Calculated properties

crystal, symmetry, theory, remark, result, measured
hexagonal GaS, -, HSE06 hybrid DFT, -, calculated widest gap near the Fermi level 2.346 eV; calculated gap between filled and empty levels 2.346 eV, band gap 2.5 eV
rhombohedral MnPSe₃, R3̄, PET-OMat-S (machine-learned potential), not the ground state; doubtful: it includes the strain energy of another functional's geometry, energy of formation -0.26 eV/atom, -